Crystal & System & Method & Remark & Band velocity at the Fermi surface normalized to the undoped band's (corrected for the dopant array's band folding) & Unfolded spectral weight at the Fermi level [%] & Site-projected band weight on Br (Fermi surface) [%] & pre-doping band weight on the replaced atom at E$_F$ [%] \\
\hline
Br-doped InGaZnO$_4$ (R3m, 2.78% of O sites substituted, 1.4×10²¹ cm⁻³) & Ga and Zn in different layers, q = 0 dopant with periodic images, nearest neighbors 1 Ga and 3 Zn, r2SCAN lattice of the undoped host, site point group m, no SOC & LAK on r²SCAN geometries & not checked against measurements & 1 & 96 & 1.1 & 1.2 \\